DFT results

Crystal & Space group & Theory & Remark & Total magnetic moment per atom [μB per atom] \\
\hline
Pr3SnN & Pm-3m & r2SCAN & 4f moments left out & 0.00 \\